First-principles data

r²SCAN gives the Ag-decorated Σ3(112)/[1-10] STGB in fcc-Rh (substitutional solute on the Rh site, 1.41 atoms nm⁻²) a shortest silver-rhodium distance of 2.69 Å, a Bader partial charge on the Ag solute of 0.09 e and a solute-induced expansion normal to the boundary (relative to the clean boundary) of 0.03 Å.